{"compound": "Ag8MgAl7O16", "space_group": "R-3m", "method": "r²SCAN", "remark": "the magnetic order is undecided", "magnetization M [μ_B/atom]": 0.03}
{"compound": "Ti4Sb3Te", "space_group": "P63/mmc", "method": "r²SCAN", "magnetization M [μ_B/atom]": 0.00}
{"compound": "ScInGa2N4 (scandium indium gallium nitride)", "space_group": "Pc", "method": "r²SCAN", "magnetization M [μ_B/atom]": 0.00}
{"compound": "Ti24Ge5N21", "space_group": "P-3m1", "method": "PBEsol", "magnetization M [μ_B/atom]": 0.00}